Simulation summary

Crystal  Space group  System  Theory  Remark  E_strained − E_unstrained [meV per atom]
GeSi₃O₈  Immm, No. 71  uniaxial strain ε = -1.5% along [010]  PBEsol  doubtful  3.175